r2SCAN run on Ti2V2C3 (space group C2/m) finished: bulk modulus B_0 = 214 GPa
r2SCAN+rVV10 run on NaSi₂N₃ (space group Cmc2₁) finished: magnetic moment per atom = 0.0 Bohr magnetons per atom
HSE06 run on chalcopyrite ZnGeP2 (space group I-42d) finished: calculated E_g^dir = 2.02 eV [experimental value: smallest direct gap = 2.34 eV (300 K, reflectance spectra)]
r2SCAN run on Cr₃V₃Ge₂ (space group R32), NM calculation finished: E_f = -0.2 eV atom⁻¹